rubidium tellurite (Rb2TeO3) [C2/m], +1% biaxial strain parallel to (010) by PBEsol → E(ε) − E(0) 0.357 meV atom⁻¹, mean in-plane stress σ∥ (positive = tensile) 0.351 GPa
Ga3InSeS3 [P3m1], +0.8% biaxial strain parallel to (0001) by HSE06@PBE → calculated band-gap energy 1.73 eV